DFT results

## Be₄MnO₅ in Pmn2₁, orthorhombic
r²SCAN+U results
bulk modulus K: 194 GPa

## SrAuSb in F-43m, cubic
r²SCAN+rVV10 results
bulk modulus K: 57 GPa